Within MGGAC, Sc2MnNi3 (Cmmm) is found to have a total magnetic moment per atom of 0.83 μB/atom.
Sc2Se2Te (Immm) (+1% biaxial strain in the (001) plane, other dimensions held) was studied in DFT (LDA), where its hole effective mass (harmonic mean over directions) equals 0.205 m_e, its strain energy equals 2.178 meV per atom and its direction-averaged in-plane stress σ_ip (positive for tension) equals 1.450 GPa.